{"formula": "Al,Ge-codoped polar orthorhombic (Pca2_1) HfO2 with Al on 12.5% and Ge on 6.25% of the cation sites and compensating vacancies on 3.12% of the O sites", "case": "zero stress, one Hf26Al4Ge2O62 special quasirandom structure (SQS)", "xc": "r2SCAN meta-GGA", "remark": "the polar phase is strongly distorted", "direction-averaged clamped-strain static permittivity": 23.3, "clamped static relative permittivity along a (long axis)": 20.1, "ε22(0), electronic plus ionic, at fixed strain": 25.1, "static dielectric constant along the polar c axis at fixed strain": 24.7}
{"formula": "diamond-cubic Ge", "sg": "Fd-3m", "case": "P on Ge's site next to P on Ge's site, in its lowest form at each charge", "xc": "DD-r2SCAN", "relaxation volume in charge state 0 [Å3]": -0.7, "dE_f/dε for biaxial strain in the (001) plane, tension positive, q = 0 [meV/%]": 4, "minimum ∂E_form/∂ε over orientations, uniaxial tension along [110] with lateral relaxation, charge state 0 [meV/%]": -64, "strain sensitivity of the defect formation energy under [110] uniaxial tensile stress, signed maximum over orientations (q = 0) [meV/%]": 68}
{"formula": "zircon-type hafnium orthosilicate", "case": "hydrogen in an interstitial position next to hydrogen in an interstitial position, charge -1, spin 1/2, about C2 symmetry, nucleus: O with 1 Si at 1.64 Å and 2 Hf at 2.12 to 2.31 Å, 1.98 Å from the atom with the most spin, mean of 2 alike", "xc": "r2SCAN on HSE06 geometries", "remark": "this charge is never the stable one; the sign means little, as η is near 1", "quadrupolar coupling constant χ of oxygen-17 [MHz]": -2.69}
{"formula": "amorphous InGaZnO4 of low density (5.53 g/cm³)", "case": "O atom (bonded to 1 In and 2 Zn at 1.88 to 2.15 Å), defect-free, quenched sample 2", "xc": "HSE06 on r2SCAN geometries", "remark": "such values missed their lab check; a learned potential made the glass", "oxygen-17 quadrupolar coupling C_Q [MHz]": 1.82}
{"formula": "gas-phase reaction InMe2(SH) → InMe2 + SH", "xc": "ωB97M(2)//PBE0-D3(BJ)", "remark": "not checked against measurements", "ΔH_diss(298 K) of the bond [kJ mol⁻¹]": 337.1}
{"formula": "alpha-quartz silicon dioxide", "sg": "P3_221", "case": "tellurium-for-oxygen substitution, net spin moment: 2 μB for charge +2, 1 μB for charge +1, metastable defect configuration for charge +2", "xc": "HSE06 hybrid DFT", "remark": "such energies were too low in their lab check", "vertical transition energy for radiative electron capture, initial charge state +2 [eV]": 4.39, "optical ionization energy (vertical) for hole detrapping from charge +2 [eV]": 3.44}
{"formula": "gas-phase dissociation Nb(O)Me3⁺ → Nb(O)Me2 + CH3⁺", "xc": "ωB97M-V//ωB97X-D3(BJ)", "remark": "not checked against measurements", "dissociation energy D_0 [eV]": 3.50}
{"formula": "HfI2 adsorbed on Hf/N-terminated HfN(100)", "xc": "RPBE//rev-vdW-DF2", "remark": "the same calculation in rev-vdW-DF2 missed its lab check", "formation energy w.r.t. Hf(s) + HI(g) + H2(g) [eV]": -3.16}